Relaxed structures from a DFT study of one impact of a neutral 25 eV Ar atom on Si(111), with one H on each top Si atom, after 7.8 exchanges per nm² of H for F; incident along the normal, on a line that passes 1.72 Å from F 1.6 Å above the top and 1.72 Å from Si at the top

They can include metastable forms, forms that only their symmetry keeps from distorting, and reference structures, such as a clean host or a free molecule. Many lattices were held, and may come from another functional. Learned potentials proposed many of the starting structures, and made any amorphous part.

A slab (9 F, 9 H and 72 Si atoms), relaxed in r2SCAN with the first 27 atoms held:
90
Lattice="-5.7655 9.9861 0 -5.7655 -9.9861 0 0 0 27.3" pbc="T T F"
H -5.766 -5.548 2
H -7.687 -2.219 2
H -3.844 -2.219 2
H -9.609 1.11 2
H -5.766 1.11 2
H -1.922 1.11 2
H -7.687 4.438 2
H -3.844 4.438 2
H -5.766 7.767 2
Si -5.766 -5.548 3.496
Si -7.687 -2.219 3.496
Si -3.844 -2.219 3.496
Si -9.609 1.11 3.496
Si -5.766 1.11 3.496
Si -1.922 1.11 3.496
Si -7.687 4.438 3.496
Si -3.844 4.438 3.496
Si -5.766 7.767 3.496
Si -3.844 -6.657 4.28
Si -5.766 -3.329 4.28
Si -1.922 -3.329 4.28
Si -7.687 0 4.28
Si -3.844 0 4.28
Si 0 0 4.28
Si -5.766 3.329 4.28
Si -1.922 3.329 4.28
Si -3.844 6.657 4.28
Si -3.844 -6.655 6.629
Si -5.766 -3.326 6.628
Si -1.922 -3.326 6.629
Si -7.688 0.002 6.629
Si -3.844 0.002 6.629
Si 0 0.002 6.629
Si -5.766 3.331 6.628
Si -1.922 3.331 6.629
Si -3.844 6.66 6.629
Si -5.766 -7.768 7.413
Si -7.688 -4.439 7.413
Si -3.845 -4.439 7.413
Si -9.61 -1.11 7.413
Si -5.766 -1.11 7.413
Si -1.923 -1.11 7.413
Si -7.688 2.219 7.413
Si -3.845 2.219 7.413
Si -5.766 5.547 7.413
Si -5.766 -7.765 9.765
Si -7.688 -4.436 9.765
Si -3.844 -4.436 9.765
Si -9.61 -1.108 9.764
Si -5.766 -1.108 9.765
Si -1.922 -1.107 9.764
Si -7.688 2.221 9.765
Si -3.844 2.221 9.765
Si -5.766 5.55 9.764
Si -5.766 -5.548 10.549
Si -7.688 -2.22 10.549
Si -3.845 -2.22 10.549
Si -9.61 1.109 10.548
Si -5.767 1.109 10.549
Si -1.923 1.109 10.548
Si -7.688 4.437 10.549
Si -3.845 4.438 10.549
Si -5.767 7.766 10.548
Si -5.766 -5.546 12.903
Si -7.688 -2.217 12.903
Si -3.844 -2.217 12.903
Si -9.609 1.111 12.903
Si -5.766 1.111 12.904
Si -1.922 1.111 12.903
Si -7.688 4.44 12.904
Si -3.844 4.44 12.904
Si -5.766 7.769 12.903
Si -3.844 -6.659 13.655
Si -5.766 -3.33 13.655
Si -1.922 -3.33 13.655
Si -7.688 -0.001 13.655
Si -3.844 -0.001 13.655
Si 0 -0.001 13.655
Si -5.766 3.328 13.655
Si -1.922 3.327 13.655
Si -3.844 6.656 13.655
F -3.844 -6.657 15.262
F -5.766 -3.327 15.263
F -1.923 -3.328 15.262
F -7.687 0 15.262
F -3.845 0 15.262
F -0.001 0 15.263
F -5.766 3.328 15.263
F -1.922 3.329 15.262
F -3.844 6.657 15.262

A slab after an impact (9 F, 9 H and 72 Si atoms), relaxed in r2SCAN with the first 27 atoms held:
90
Lattice="-5.7655 9.9861 0 -5.7655 -9.9861 0 0 0 27.3" pbc="T T F"
H -5.766 -5.548 2
H -7.687 -2.219 2
H -3.844 -2.219 2
H -9.609 1.11 2
H -5.766 1.11 2
H -1.922 1.11 2
H -7.687 4.438 2
H -3.844 4.438 2
H -5.766 7.767 2
Si -5.766 -5.548 3.496
Si -7.687 -2.219 3.496
Si -3.844 -2.219 3.496
Si -9.609 1.11 3.496
Si -5.766 1.11 3.496
Si -1.922 1.11 3.496
Si -7.687 4.438 3.496
Si -3.844 4.438 3.496
Si -5.766 7.767 3.496
Si -3.844 -6.657 4.28
Si -5.766 -3.329 4.28
Si -1.922 -3.329 4.28
Si -7.687 0 4.28
Si -3.844 0 4.28
Si 0 0 4.28
Si -5.766 3.329 4.28
Si -1.922 3.329 4.28
Si -3.844 6.657 4.28
Si -3.046 -2.529 6.312
Si -7.583 5.358 6.321
Si -7.678 -6.634 6.641
Si -9.578 -3.29 6.622
Si -5.751 -3.262 6.636
Si -11.492 0.026 6.628
Si -9.593 3.29 6.633
Si -5.712 3.322 6.638
Si -7.618 -0.01 6.655
Si -3.839 0.081 6.652
Si -5.774 -7.764 7.446
Si -7.672 -4.416 7.432
Si -9.568 -1.08 7.4
Si -7.646 2.204 7.402
Si -3.956 -4.51 7.468
Si -1.898 -0.924 7.493
Si -3.831 2.252 7.452
Si -5.621 5.504 7.49
Si -5.686 -1.094 7.55
Si -9.537 -1.063 9.738
Si -7.661 2.159 9.745
Si -5.796 -7.732 9.809
Si -7.681 -4.396 9.793
Si -3.773 -4.436 9.788
Si -1.87 -1.065 9.803
Si -3.846 2.233 9.814
Si -5.732 5.557 9.804
Si -5.61 -1.172 9.981
Si -9.63 1.144 10.547
Si -7.649 4.371 10.495
Si -5.681 7.812 10.473
Si -5.747 -5.49 10.573
Si -7.661 -2.181 10.616
Si -5.755 1.096 10.624
Si -1.945 1.129 10.647
Si -3.821 4.454 10.599
Si -3.582 -2.316 10.805
Si -7.818 4.589 12.82
Si -5.895 7.868 12.786
Si -5.814 -5.258 12.929
Si -2.301 -3.038 12.861
Si -9.818 1.267 12.892
Si -3.917 4.537 12.948
Si -7.869 -2.064 12.971
Si -2.17 1.096 13.006
Si -5.987 1.258 12.972
Si -3.962 -6.487 13.631
Si -5.766 -2.857 13.647
Si -0.172 0.068 13.64
Si -4.248 -0.136 13.706
Si -7.935 0.169 13.698
Si -1.993 3.446 13.706
Si -5.891 3.527 13.695
Si -4.025 6.754 13.687
F -2.922 -2.596 14.294
F -3.836 -6.554 15.233
F -5.669 -2.984 15.243
F -0.057 -0.061 15.239
F -7.666 -6.523 15.311
F -4.191 -0.184 15.307
F -7.92 0.146 15.309
F -5.9 3.589 15.301
F -4.103 6.753 15.291
